We ran vdW-DF3-opt2 on RhMnBaP2 [F222] and found that its mean density of states in a window of roughly ±0.4 eV centred on EF is 0.573 states/eV per atom.
We ran WC on Ge5SiC2 [Pm] and found that its mean density of states in a window of roughly ±0.4 eV centred on EF is 0.153 states/eV per atom.
We ran DFT (PBEsol) on a neutral vacancy on the cobalt sublattice (next to 6 Co) in CuCo7Ta3Ti [P3m1] (simulation box of 36 atoms) and found that its mean density of states in a window of roughly ±0.4 eV centred on EF is 1.351 states/eV per atom, its degree of spin polarisation around EF is -7.88 %, its net spin magnetization integrated over the cell is 3.736 Bohr magnetons and its max. atomic spin moment ms is 0.578 Bohr magnetons.
When Ir4Mg2SrSi4 [I-42m] is calculated with mBEEF, the mean density of states in a window of roughly ±0.4 eV centred on EF is 0.378 states/eV per atom.
We ran r2SCAN meta-GGA on Cd2AlIr21 [Immm] and found that its mean density of states in a window of roughly ±0.4 eV centred on EF is 0.814 states/eV per atom and its mixing energy relative to Ir7Cd and Ir7Al in the Fm-3m structure is -11.14 meV/atom.
We ran HSE06 hybrid DFT on Hf4Ti4C5 [R3m] (remark: doubtful: the average over energy may be far from the value at the Fermi level itself, and can even change the other way) and found that its mean density of states in a window of roughly ±0.4 eV centred on EF is 0.326 states/eV per atom.
We ran DFT (PBEsol) on Zn2Au3Sr [P6/mmm] and found that its mean density of states in a window of roughly ±0.4 eV centred on EF is 0.408 states/eV per atom, its VRH shear modulus G is 28.30 GPa, its isotropic Young's modulus in the Voigt–Reuss–Hill (VRH) scheme is 77.19 GPa, its single-crystal elastic constant C11 is 117.4 GPa, its single-crystal elastic constant C12 is 67.11 GPa and its single-crystal elastic constant C13 is 88.77 GPa.
We ran r²SCAN+D3(BJ)-ATM on Ag substituting for Pd in PdCuZn2 [P4/mmm] (1 in 8) and found that its mean density of states in a window of roughly ±0.4 eV centred on EF is 0.299 states/eV per atom.
We ran TASK on Co4V3HfSi4 [Pm] and found that its mean density of states in a window of roughly ±0.4 eV centred on EF is 0.639 states/eV per atom.
When neutral antisite molybdenum on the zirconium sublattice (site 2 of 2) in Mo2TiZr3N6 [P-1] (simulation box of 36 atoms) is calculated with HSE06 hybrid DFT, the mean density of states in a window of roughly ±0.4 eV centred on EF is 0.261 states/eV per atom.
When a neutral vacancy on the calcium sublattice in In5AgCa2 [I4/mmm] (simulation box of 32 atoms) is calculated with HSE03, the mean density of states in a window of roughly ±0.4 eV centred on EF is 0.434 states/eV per atom.
When magnesium on a lattice site in V [Im-3m] (substitution level 1/32) is calculated with HSEsol, the mean density of states in a window of roughly ±0.4 eV centred on EF is 1.114 states/eV per atom.
We ran r²SCAN+SOC on ZnRh5Sc2B2 [P4/mbm] and found that its mean density of states in a window of roughly ±0.4 eV centred on EF is 0.347 states/eV per atom.
We ran DFT (PBEsol) on a neutral vacancy on the silver sublattice (site 2 of 5) in Al7Ag5 [Pm] (simulation box of 24 atoms) and found that its mean density of states in a window of roughly ±0.4 eV centred on EF is 0.330 states/eV per atom.
We ran HSE06 hybrid DFT on ZrGaAl2 [P4/mmm] and found that its mean density of states in a window of roughly ±0.4 eV centred on EF is 0.357 states/eV per atom.
We ran r2SCAN meta-GGA on VAg3F8 [C222] and found that its mean density of states in a window of roughly ±0.4 eV centred on EF is 0.538 states/eV per atom.
We ran DFT-LDA on a 2D sheet of MnAsSe4 and found that its mean density of states in a window of roughly ±0.4 eV centred on EF is 0.364 states/eV per atom, its degree of spin polarisation around EF is -0.57 % and its max. atomic spin moment ms is 2.729 Bohr magnetons.
We ran HISS on Ag20Pd15Cu [Cm] and found that its mean density of states in a window of roughly ±0.4 eV centred on EF is 0.203 states/eV per atom.
When AlAg2Y3 [P4/mmm] is calculated with HSE06 hybrid DFT, the mean density of states in a window of roughly ±0.4 eV centred on EF is 0.485 states/eV per atom.
We ran HSE06 hybrid DFT on AlCu3Ni4 [Pmm2] and found that its mean density of states in a window of roughly ±0.4 eV centred on EF is 0.466 states/eV per atom.
When 1T-TaS2 [P-3m1] is calculated with r²SCAN+D3(BJ), the mean density of states in a window of roughly ±0.4 eV centred on EF is 0.452 states/eV per atom.
When Zn3ZrHfSc [I4/mmm] is calculated with DFT (PBEsol), the mean density of states in a window of roughly ±0.4 eV centred on EF is 0.715 states/eV per atom and the mixing energy relative to ScZr2Zn3 and ScHf2Zn3 in the P4/mmm structure is 0.106 meV/atom.
We ran HSE06 hybrid DFT on Cu3Al [I4/mmm] and found that its mean density of states in a window of roughly ±0.4 eV centred on EF is 0.245 states/eV per atom.
We ran HSE06 hybrid DFT on vanadium incorporated on the tantalum sublattice in Ta2TiZrSi8 [C2] (substitution level 1/6) and found that its mean density of states in a window of roughly ±0.4 eV centred on EF is 0.336 states/eV per atom.